First-principles data

[r2SCAN meta-GGA] RbTlTe₃ (space group Imm2, orthorhombic): E_form = -0.54 eV/atom
[r2SCAN meta-GGA] Nb₂MoB (space group Cmcm, orthorhombic): E_form = -0.45 eV/atom
[r2SCAN meta-GGA] K₂Pd₂In (space group P2₁/m, monoclinic): E_form = -0.29 eV/atom
[r2SCAN meta-GGA] AgBiSnS3 (space group Pmn21): E_form = -0.32 eV/atom
[r2SCAN meta-GGA] LiRh₆B₄ (space group P-6m2, hexagonal): E_form = -0.26 eV/atom
[r2SCAN+U] FeSbF₆ (space group R-3, rhombohedral): E_form = -2.47 eV/atom
[r2SCAN meta-GGA] RbTiO(BO₃) (space group P3, trigonal): E_form = -2.79 eV/atom
[DFT (PBEsol)] Sc₃CrC₄ (space group Immm, orthorhombic): E_form = -0.49 eV/atom